Simulation summary

According to r2SCAN, Ta2Ag (space group No. 129) (on the lattice of Ta2Pd) has an electronic density of states near the Fermi level (within about 0.2 eV) of 0.570 states/eV per atom.